Simulation summary

- rhombohedral PtTe [R-3m, No. 166], $\mathrm{Bi_{Pt}}$ defect, site fraction 1/14: DFT-PBE N(E) within ~0.4 eV of E$_{F}$ 0.479 states/eV per atom
- ScCoSi [Fmmm]: DFT-r2SCAN N(E) within ~0.4 eV of E$_{F}$ 0.692 states/eV per atom
- monoclinic Ti$_{2}$ZrHf$_{2}$N$_{5}$ [C2/m, No. 12], neutral $\mathrm{V_{N}}$ defect (next to 2 Hf, 2 Ti and 2 Zr), supercell size: 30 atoms: DFT-PBEsol N(E) within ~0.4 eV of E$_{F}$ 0.399 states/eV per atom
- WVS4 [No. 187]: vdW-DF-C09 N(E) within ~0.4 eV of E$_{F}$ 0.330 states/eV per atom, spin polarisation of the electronic states near the Fermi level -14.97 %, max. atomic spin moment m$_{s}$ 0.578 Bohr magnetons
- MoAg [P21/m], Ti substituting for Mo, 1 in 16: DFT-PBEsol N(E) within ~0.4 eV of E$_{F}$ 0.585 states/eV per atom
- trigonal Al$_{10}$MoW [P312, No. 149], neutral $\mathrm{V_{Al}}$ defect (site 5 of 5), supercell size: 36 atoms: DFT-PBE N(E) within ~0.4 eV of E$_{F}$ 0.280 states/eV per atom
- trigonal CrMo$_{2}$TaN$_{4}$ [P3m1, No. 156], neutral $\mathrm{Ta_{Cr}}$ defect, supercell size: 32 atoms: DFT-PBEsol (remark: doubtful: a missing or small moment may come from starting with too little spin, or none) N(E) within ~0.4 eV of E$_{F}$ 0.368 states/eV per atom
- monoclinic Pt$_{4}$GeSi$_{3}$ [Pm, No. 6], neutral $\mathrm{V_{Pt}}$ defect (site 3 of 4), supercell size: 32 atoms: DFT-PBEsol N(E) within ~0.4 eV of E$_{F}$ 0.259 states/eV per atom
- tetragonal Ga$_{2}$Ta$_{3}$ [P4/mbm, No. 127], $\mathrm{Al_{Ga}}$ defect, site fraction 1/12: optB88-vdW N(E) within ~0.4 eV of E$_{F}$ 0.369 states/eV per atom
- delta-MoN [P6$_{3}$mc, No. 186], neutral $\mathrm{V_{N}}$ defect (site 2 of 2), supercell size: 32 atoms: DFT-PBE N(E) within ~0.4 eV of E$_{F}$ 0.448 states/eV per atom
- Co3Ag3Sb2 [P4mm], Sn substituting for Sb (13-fold site), 12.5% Sn: DFT-r2SCAN N(E) within ~0.4 eV of E$_{F}$ 0.535 states/eV per atom, spin polarisation of the electronic states near the Fermi level -48.51 %, cell spin magnetic moment 19.36 Bohr magnetons, max. atomic spin moment m$_{s}$ 2.049 Bohr magnetons
- trigonal SnSi$_{2}$Ge$_{3}$ [P3m1, No. 156], $\mathrm{Bi_{Sn}}$ defect, site fraction 1/4: DFT-PBE N(E) within ~0.4 eV of E$_{F}$ 0.162 states/eV per atom